Calculated properties

* oxygen interstitial (O_i) in a-InGaZnO4 quenched at a rate of 3 K/ps: HSE06 (relaxed in HSE06) (remark: a learned potential made the glass; not checked against measurements, and a related check on crystals missed) standard deviation over sites of the effective correlation energy U 0.33 eV